Computed values

ordered Sn0.5Ge0.5O in Cmc21, no. 36
functional: SCAN
remark: doubtful: it includes the strain energy of another functional's geometry
ΔH_f: -1.17 eV/atom